DFT results

According to GW (G0W0 from PBEsol), LiNbO3-type magnesium metasilicate (+2.4% (0001) biaxial strain) has a theoretical E_gap of 7.0 eV. In the lab, unstrained MgSiO3 (enstatite, Pbca) shows a band gap of 8.8 eV (300 K, normal-incidence specular reflectance).
According to HSE06@PBE, In2GaAl2P5 (space group Cm) (-1% biaxial strain in the (010) plane) has a theoretical E_gap of 2.3 eV.
According to HSE, Cd2SSe (space group P3m1) (-1.5% (11-20) biaxial strain) has a theoretical E_gap of 1.5 eV.
According to HSE06@PBE, ZrGe3Si2N8 (space group C2) (+3% (001) biaxial strain) has a theoretical E_gap of 2.9 eV.
At the GGA-PBEsol level, WMo3N4 (space group C2/m) (+1.2% biaxial strain in the (100) plane) shows a theoretical E_gap of 0.0 eV.
At the WC level, B2 MgAg (space group Pm-3m) (on the lattice of MgMn) shows a theoretical E_gap of 0.0 eV. When unstrained MgAg (Pm-3m) is measured, the band gap is 0 eV (metallic, no gap).
According to HSE, Li2CdSiTe4 (space group I-4) ([100]–[001] shear strain: +2.25%) has a theoretical E_gap of 2.4 eV.
At the r²SCAN level, IrPt (space group R-3m) (+1.5% (10-10) biaxial strain) shows a theoretical E_gap of 0.0 eV.
At the r²SCAN level, KLuTi2O6 (space group Amm2) shows a theoretical E_gap of 2.8 eV.
According to GGA-PBEsol, CoPd (space group P-6m2) (+2.4% uniaxial strain along [11-20]) has a theoretical E_gap of 0.0 eV. Experimentally, unstrained Pd0.5Co0.5 (alloy) has a band gap of 0 eV (metallic, no gap).
According to HSE, In3GaP3Sb (space group Pm) (uniaxial strain ∥ [010]: -1%) (remark: doubtful: the step to a band edge, which was taken from another method's bands, may not hold here) has a theoretical E_gap of 0.0 eV.
At the rev-vdW-DF2 level, a sheet of Ge2MnTe4 shows a theoretical E_gap of 0.0 eV.